| Crystal | Symmetry | System | Functional | Remark | Surface formation energy [J m⁻²] |
|---|---|---|---|---|---|
| tetragonal Zr$_{8}$Au (100) | I4/mmm | 9.6 Å thick film | DFT (PBEsol) | - | 1.89 |
| rhombohedral KScSe$_{2}$ (11-20) | R3m | 17.7 Å thick film | optB88-vdW | doubtful: it includes the strain energy of another functional's geometry | 0.63 |
| tetragonal Zr$_{2}$N (101) | I4$_{1}$/amd | 8.1 Å thick film | PET-OMat-S (machine-learned potential) | - | 1.75 |
| tetragonal LiYS$_{2}$ (100) | I4$_{1}$/amd | 10.8 Å thick film | r²SCAN+rVV10 | - | 0.64 |
| B19 MoRh | Pmma | (100) surface, 13.1 Å film | vdW-DF3-opt2 | doubtful: it includes the strain energy of another functional's geometry | 2.68 |
| trigonal PdPtSb$_{2}$ (10-10) | P-3m1 | 14.3 Å thick film | rev-vdW-DF2 | doubtful: it includes the strain energy of another functional's geometry | 0.86 |
| V8Pt | I4/mmm | (101) surface, 5.7 Å film | PET-OMat-S (machine-learned potential) | - | 2.60 |
| tetragonal Ni$_{2}$AgSi (110) | P4/mmm | 3.9 Å thick film | DFT (PBEsol) | - | 1.64 |
| orthorhombic BaIr$_{2}$In$_{5}$ (010) | Immm | 11.8 Å thick film | DFT-LDA | doubtful: it includes the strain energy of another functional's geometry | 1.07 |
| monoclinic Y$_{2}$Mo$_{2}$Ge$_{2}$C (100) | C2/m | 13.7 Å thick film | MS-B86bl | doubtful: it includes the strain energy of another functional's geometry | 2.31 |
| Mg2Eu | P63/mmc | (10-10) surface, 5.4 Å film | r2SCAN meta-GGA | - | 0.67 |
| monoclinic In$_{2}$PAs (010) | Cm | 4.2 Å thick film | HSE06 hybrid DFT | - | 0.48 |
| HfSb2 | I4/mcm | (101) surface, 9.0 Å film | r²SCAN+SOC | doubtful: it includes the strain energy of another functional's geometry | 0.69 |
| orthorhombic FeCo$_{6}$Ni$_{2}$ (010) | Immm | 11.0 Å thick film | DFT (PBEsol) | - | 2.91 |
| MgZr3Pt2PdAl2 | Amm2 | (010) surface, 18.6 Å film | BEEF-vdW | - | 2.00 |
| trigonal Cu$_{2}$Al (11-20) | P-3m1 | 8.2 Å thick film | DFT-LDA | doubtful: it includes the strain energy of another functional's geometry | 1.59 |
| monoclinic NaAsS$_{2}$ (001) | C2/c | 13.7 Å thick film | HSE03 | doubtful: it includes the strain energy of another functional's geometry | 0.10 |
| Mg2SiO4 | Fddd | (001) surface, 10.8 Å film | MACE-MPA-0 (machine-learned potential) | - | 1.10 |
| monoclinic ZrTiMo$_{2}$C$_{4}$ (010) | C2/m | 4.6 Å thick film | DFT-LDA | doubtful: it includes the strain energy of another functional's geometry | 3.46 |
| monoclinic Mg$_{4}$CuGa (001) | C2/c | 9.5 Å thick film | DFT (PBEsol) | - | 0.93 |
| EuF3 | Pnma | (100) surface, 9.9 Å film | r2SCAN meta-GGA | - | 0.97 |
| rhombohedral GaAl$_{4}$N$_{2}$As$_{3}$ (11-20) | R3m | 7.3 Å thick film | r²SCAN+rVV10+SOC | doubtful: it includes the strain energy of another functional's geometry | 0.28 |
| orthorhombic NbW$_{3}$Mo$_{2}$ (010) | Imma | 9.5 Å thick film | r²SCAN+SOC | doubtful: it includes the strain energy of another functional's geometry | 3.92 |
| trigonal Ti$_{3}$MoRh$_{2}$ (10-10) | P-3m1 | 7.5 Å thick film | r2SCAN meta-GGA | - | 2.68 |